Computed values

| crystal | space group | case | functional | result | experiment |
|---|---|---|---|---|---|
| rhombohedral lanthanum gallate | - | - | GGA-PBEsol | D$_{calc}$ 7.282 g/cm³; mean nearest-neighbor separation 2.060 Å; a-axis length 5.526 Å; c 13.28 Å; Ga-site bond length averaged over the 6 nearest neighbours 1.975 Å | a = 5.579, c = 13.54 Å (high-temperature, LaAlO3 type, high-temperature phase, hexagonal axes); LaGaO3 (perovskite, Pnma): density = 7.208 g/cm³ (from unit-cell volume) |
| rock-salt hafnium nitride | Fm$\bar{3}$m | -3.6% biaxial strain in the (110) plane | GGA-PBEsol | D$_{calc}$ 14.66 g/cm³; mean nearest-neighbor separation 2.170 Å; minimum first-shell distance around Hf 2.170 Å; maximum first-shell Hf–neighbour separation r$_{max}$ 2.244 Å; lattice strain perpendicular to the (110) planes 2.845 % | unstrained HfN (fcc, Fm-3m): density = 13.84 g/cm³ (theoretical density) |